Calculated properties

crystal; system; method; remark; result
atomic F adsorbed on bare Si(111), with adatoms and rest atoms (2×2); coverage 0.65 per nm²; r²SCAN+rVV10; the gap nearly closes, so it's sensitive to the cell and method; "vacuum level shift on adsorption 0.09 eV; magnitude of the adsorbate's Hirshfeld spin moment 0.00 μB"
C₂H₂/β-Si₃N₄(0001) with 6.0 NH₂ and 6.0 NH per nm²; intact molecule, surface coverage 0.67 nm^-2; r²SCAN+rVV10; -; vacuum level shift on adsorption 0.05 eV
Si5H12 adsorbed on hydroxylated α-Al2O3(0001), with 15.3 bridging OH per nm²; coverage 0.73 per nm², intact; r²SCAN+rVV10; -; vacuum level shift on adsorption 0.17 eV